alpha-W2C (P-3m1): theory against experiment

### Density
| source | value | notes |
|---|---|---|
| r2SCAN+rVV10 | 16.93 g/cm³ | calculated |
| r2SCAN | 16.82 g/cm³ | calculated |
| PBEsol | 17.04 g/cm³ | calculated |
| experiment | 17.34 g/cm³ | Mo2C type, x-ray |

### Lattice constant c
| source | value | notes |
|---|---|---|
| PBEsol | 4.649 Å | calculated |
| r2SCAN | 4.652 Å | calculated |
| experiment | 4.73 Å | anti-CdI2 type |

### Lattice constant a
| source | value | notes |
|---|---|---|
| PBEsol | 3.032 Å | calculated |
| r2SCAN | 3.05 Å | calculated |
| experiment | 2.98 Å | Cd(OH)2 type, electron diffraction |
| experiment | 3.001 Å | α, C6 type, at 33.3 at.% C |
| experiment | 3 Å | anti-CdI2 type |

### Formation energy
| source | value | notes |
|---|---|---|
| HSE06 | 0.045 eV/atom | calculated |
| MACE-MPA-0 (machine-learned potential) | 0.006 eV/atom | calculated |
| BEEF-vdW | 0.03 eV/atom | calculated |
| r2SCAN | 0.066 eV/atom | calculated |
| revTPSS | -0.015 eV/atom | calculated |
| SG4 | -0.022 eV/atom | calculated |
| LAK | 0.118 eV/atom | calculated |
| RPA@r2SCAN | 0.019 eV/atom | calculated |
| r2SCAN+rVV10 | 0.052 eV/atom | calculated |
| PET-OMAD-S (machine-learned potential) | -0.01 eV/atom | calculated |
| PET-MAD-S 1.6 (machine-learned potential) | 0.015 eV/atom | calculated |
| PBEsol | -0.027 eV/atom | calculated |
| experiment | -26.4 kJ/mol, or -0.0912 eV/atom | formation enthalpy, 298 K |